Simulation summary

Ba4PbSeI2 [P2/m]
functional: PET-OMat-S+D3(BJ) (machine-learned potential)
lowest zone-centre optic mode frequency (negative when imaginary): 34.06 cm-1